Calculated properties

Crystal  Space group  Method  Result
Ba8Mg2Ag  C2/m  r2SCAN meta-GGA  resistivity times mean free path along worst axis 83.0 ×10⁻¹⁶ Ω m²
Ba2Ca3Mg2  Cmmm  r2SCAN meta-GGA  resistivity times mean free path along worst axis 130 ×10⁻¹⁶ Ω m²
Ba2SrGa  P4/mmm  r2SCAN meta-GGA  resistivity times mean free path along worst axis 649 ×10⁻¹⁶ Ω m²
BaSr2Mg2  Cmcm  r2SCAN meta-GGA  resistivity times mean free path along worst axis 164 ×10⁻¹⁶ Ω m²
LaTaN3  C2/m  r2SCAN meta-GGA  resistivity times mean free path along worst axis 213 ×10⁻¹⁶ Ω m²
BaLa2  I4/mmm  r2SCAN meta-GGA  resistivity times mean free path along worst axis 47.9 ×10⁻¹⁶ Ω m²
Cr3Pd2  C2/m  r2SCAN meta-GGA  resistivity times mean free path along worst axis 20.0 ×10⁻¹⁶ Ω m²
NiPd2  Immm  r2SCAN meta-GGA  resistivity times mean free path along worst axis 10.9 ×10⁻¹⁶ Ω m²; spin polarisation of current 32 %
SrCaAl  C2/m  r2SCAN meta-GGA  resistivity times mean free path along worst axis 72.3 ×10⁻¹⁶ Ω m²
Y6PtGe2Se3  C2/m  r2SCAN+rVV10  resistivity times mean free path along worst axis 121 ×10⁻¹⁶ Ω m²
Ti2Pd3Al  P2/m  r2SCAN meta-GGA  resistivity times mean free path along worst axis 36.2 ×10⁻¹⁶ Ω m²; spin polarisation of current -17 %
Ca8ZnAl2  C2/m  r2SCAN meta-GGA  resistivity times mean free path along worst axis 240 ×10⁻¹⁶ Ω m²